Computed values

the neutral Br loss channel in DEA to gaseous GaBr3(CO) leaving GaBr2(CO)⁻ as a loosely bound complex was studied in r2SCAN-D4//ωB97X-D3(BJ) (remark: not checked against measurements), where its thermochemical onset at 0 K equals 0.68 eV.